Q: What does RPBE on r2SCAN geometries give for Pt solute in Ta₂N (P3̄1m) (rich limits set by the pure elements or spontaneous vacancies, ignoring other compounds) (remark: the same calculation in r2SCAN missed its lab check; this route is in doubt)?
A: The equilibrium activation energy of diffusion by Ta vacancies, from its most stable site (Ta-rich) is 5.20 eV and the equilibrium activation energy of diffusion by Ta vacancies, from its most stable site (N-rich) is 4.03 eV.